Computed values

Task: estimate the rVV10 result for Cu3Al2GaSe6 (C2) (remark: doubtful: the cells may differ in a second way, such as a distortion that only some of them made, so their differences needn't come from the stated change).
Answer: CBM effective mass 0.30 m_e

Q: What does DFT-PBEsol give for CuSnZn2O4 (P2/m, No. 10)?
A: The E_f is -1.12 eV atom⁻¹.